Computed values

## near-interface Ga dangling bond with three N back-bonds at SiO2 on both polar faces of GaN, 0.7 Å into the GaN from interface 1, the Ga face, (0001), of GaN against SiO2, total charge 0, reaction: Ga-H → bare Ga + H on a nearby anion
r2SCAN meta-GGA results
remark: one path at one site in one model; more than one step, with one saddle converged; not checked against measurements
activation barrier in the forward direction: 2.40 eV
reverse barrier: 0.51 eV

## V_O near the a-Y2O3/a-SiO2 interface, 0.7 Å into the amorphous Y2O3 from interface 1, total charge 0, reaction: the O vacancy + H2 → 2 H on its cations
r2SCAN+rVV10 results
remark: one path at one site in one model; the H2 is bound to the site; the start is hardly a minimum; not checked against measurements
activation barrier in the forward direction: 0.03 eV
energy of the final state relative to the initial state: -1.19 eV

## near-interface Si dangling bond with one Ge and two Si back-bonds under HfO2/SiO2 on Si-strained Si0.5Ge0.5(001), 0.6 Å into the Si0.5Ge0.5 from interface 4, the lower (001) face of Si0.5Ge0.5 against SiO2, total charge +1, reaction: Si-H + H on an anion → bare Si + H2
HISS results
remark: one path at one site in one model; the reactants have a lower arrangement; the same calculation in HSE06 missed its lab check
activation barrier in the forward direction: 1.36 eV
energy of the final state relative to the initial state: 1.03 eV

## a regular Si-N bond near the interface of nitrided SiO2 on the polar faces of 4H-SiC, 0.3 Å into the amorphous SiO2 from interface 1, the Si face, (0001), of 4H-SiC against nitrided SiO2, total charge 0, reaction: Si-N + HF → Si-F + H-N
r2SCAN+rVV10 results
remark: one path at one site in one model; an end point may not be fully relaxed; more than one step, with one saddle converged; the path dips below its start; not checked against measurements
activation barrier in the forward direction: 1.21 eV

## V_O defect in the interface region of GeO2 on Ge(001), 2.1 Å into the amorphous GeO2 from interface 1, total charge 0, reaction: Ge-Ge + H2O → Ge-OH + H-Ge
RPBE results
remark: one path at one site in one model; not checked against measurements
activation barrier in the forward direction: 1.48 eV
reverse barrier: 0.66 eV
energy of the final state relative to the initial state: 0.81 eV

## a Ge dangling bond (backed by two Si and one Ge) near the interface of SiO2 on relaxed Si0.5Ge0.5(001), 0.5 Å into the Si0.5Ge0.5 from interface 2, total charge 0, reaction: Ge• + HF → Ge-F + H
LC-ωPBE results
remark: one path at one site in one model; the released atom ends up bonded, not free; not checked against measurements
activation barrier in the forward direction: 1.30 eV
reverse barrier: 1.33 eV
energy of the final state relative to the initial state: -0.03 eV

## Si dangling bond (backed by three O) near the interface of SiO2 on Si(001) under 1.5% biaxial compression, 3.6 Å into the amorphous SiO2 from interface 2, total charge 0, reaction: Si• + H2 → Si-H + H
HISS results
remark: one path at one site in one model; an end point may not be fully relaxed; the same calculation in HSE06 missed its lab check
activation barrier in the forward direction: 0.48 eV
reverse barrier: 0.26 eV
energy of the final state relative to the initial state: 0.22 eV

## O-vacancy defect close to the Al2O3 (amorphous)/ZnO(11-20) heterointerface, 5.3 Å into the amorphous Al2O3 from interface 1, total charge 0, reaction: the O vacancy + H2 → 2 H on its cations
HSE06 hybrid DFT results
remark: one path at one site in one model; not checked against measurements
activation barrier in the forward direction: 0.76 eV
reverse barrier: 1.80 eV
energy of the final state relative to the initial state: -1.04 eV

## near-interface trivalent silicon (two Si back bonds, one O back bond), HfSiO4 on Si(001), 0.7 Å into the Si from interface 1, the upper (001) face of Si against HfSiO4, total charge 0, reaction: Si-H + HF → Si-F + H2
r2SCAN+rVV10 results
remark: one path at one site in one model; not checked against measurements
activation barrier in the forward direction: 0.46 eV
reverse barrier: 1.44 eV
energy of the final state relative to the initial state: -0.98 eV

## near-interface Ga dangling bond with three N back-bonds at SiO2 on both polar faces of Al0.25Ga0.75N, 0.6 Å into the Al0.25Ga0.75N from interface 1, the metal face, (0001), of Al0.25Ga0.75N against SiO2, total charge 0, reaction: among the atoms of Ga• + NH3, a step that breaks N-H and forms Ga-H
r2SCAN meta-GGA results
remark: one path at one site in one model; a more direct path may be much lower; not checked against measurements
activation barrier in the forward direction: 1.33 eV
reverse barrier: 0.05 eV

## a Si dangling bond (backed by three N) near the interface of Si3N4 on GaN(1-100), 4.5 Å into the amorphous Si3N4 from interface 1, total charge 0, reaction: Si• + H2 → Si-H + H
r2SCAN meta-GGA results
remark: one path at one site in one model; the released atom ends up bonded, not free; not checked against measurements
activation barrier in the forward direction: 0.45 eV

## near-interface Si dangling bond with one Ge and two Si back-bonds under HfO2/SiO2 on Si-strained Si0.75Ge0.25(001), 0.4 Å into the Si0.75Ge0.25 from interface 1, the upper (001) face of Si0.75Ge0.25 against SiO2, total charge 0, reaction: Si-H + H2O → Si-OH + H2
HISS results
remark: one path at one site in one model; the molecule starts bonded to another atom; not checked against measurements
activation barrier in the forward direction: 3.25 eV

## an O vacancy near the interface of monoclinic HfO2(001) on amorphous SiO2, 1.7 Å into the monoclinic HfO2 from interface 2, total charge +1, reaction: H in the O vacancy → the vacancy + H on a nearby anion
r2SCAN meta-GGA results
remark: one path at one site in one model; not checked against measurements
activation barrier in the forward direction: 2.79 eV
reverse barrier: 0.71 eV
energy of the final state relative to the initial state: 2.08 eV

## a Ge dangling bond (backed by two Ge and one Si) near the interface of SiO2 on relaxed Si0.25Ge0.75(001), 0.5 Å into the Si0.25Ge0.75 from interface 2, total charge -1, reaction: Ge-H + H in a bond of the channel → bare Ge + H2
r2SCAN meta-GGA results
remark: one path at one site in one model; the bonds that change differ from those named; the same calculation in HSE06 missed its lab check
activation barrier in the forward direction: 1.02 eV

## regular Si-O bond near the o-Hf0.5Zr0.5O2(100)/a-SiO2 interface, 0.6 Å into the amorphous SiO2 from interface 1, total charge 0, reaction: Si-O + HCl → Si-Cl + H-O
r2SCAN meta-GGA results
remark: one path at one site in one model; not checked against measurements
activation barrier in the forward direction: 2.98 eV
reverse barrier: 2.01 eV
energy of the final state relative to the initial state: 0.97 eV

## a Si dangling bond (backed by two Si and one O) near the interface of Al2O3 on Si(001), 0.6 Å into the Si from interface 2, the lower (001) face of Si against Al2O3, total charge 0, reaction: Si• + HCl → Si-Cl + H
r2SCAN meta-GGA results
remark: one path at one site in one model; the released atom ends up bonded, not free; an end point may not be fully relaxed; the climb out of an intermediate well exceeds this barrier; more than one step, with one saddle converged; the path dips below its start; not checked against measurements
activation barrier in the forward direction: 0.17 eV

## V_O defect in the interface region of HfO2 on Si(001), 6.5 Å into the amorphous HfO2 from interface 1, the upper (001) face of Si against HfO2, total charge +1, reaction: H in the O vacancy → the vacancy + H on a nearby anion
r2SCAN meta-GGA results
remark: one path at one site in one model; not checked against measurements
activation barrier in the forward direction: 2.45 eV
reverse barrier: 0.06 eV
energy of the final state relative to the initial state: 2.39 eV

## N dangling bond bonded to three Al in the Al2O3/Al0.25Ga0.75N(0001) interfacial region, 1.1 Å into the Al0.25Ga0.75N from interface 2, the N face, (000-1), of Al0.25Ga0.75N against Al2O3, total charge 0, reaction: N-H → bare N + H on a nearby anion
HSE06 hybrid DFT results
remark: one path at one site in one model; not checked against measurements
activation barrier in the forward direction: 1.60 eV
reverse barrier: 0.39 eV
energy of the final state relative to the initial state: 1.21 eV

## a regular O atom near the interface of SiO2 on Si0.75Ge0.25(001) strained to Si, 0.5 Å into the amorphous SiO2 from interface 2, total charge +1, reaction: H in a bond of the channel → H on the interface's O
r2SCAN meta-GGA results
remark: one path at one site in one model; an end point may not be fully relaxed; the reactants have a lower arrangement; not checked against measurements
activation barrier in the forward direction: 1.26 eV
energy of the final state relative to the initial state: 0.24 eV

## As dangling bond bonded to three Ga in the HfO2/GaAs(110) interfacial region, 1.2 Å into the GaAs from interface 2, the lower (110) face of GaAs against HfO2, total charge 0, reaction: As• + NH3 → As-NH2 + H
HSE06 hybrid DFT results
remark: one path at one site in one model; the released atom ends up bonded, not free; not checked against measurements
activation barrier in the forward direction: 2.28 eV
reverse barrier: 0.33 eV
energy of the final state relative to the initial state: 1.95 eV